Computed values

low-density amorphous structure of InGaZnO4 at 4.75 grams per cubic centimetre, Ga atom (neighbours O at 1.83, 1.86, 1.86 and 1.86 Å; nearest metal In at 2.99 Å; 4.88 Å from the defect) at an O vacancy (charge +1; the missing O was bonded to 2 In and 1 Ga; nearest metals In at 1.8 Å, Ga at 2.0 Å, Zn at 3.0 Å, In at 3.1 Å and Ga at 3.4 Å) | LAK on r2SCAN geometries (remark: a learned potential made the glass; this form is never the stable one in HSE06) | l = 0 component of the spin population in the atom's PAW augmentation sphere: 0.001 electrons | p contribution to the atom's net spin in its projector augmented-wave (PAW) sphere: 0.002 electrons | local d spin magnetization in the PAW sphere: 0.001 electrons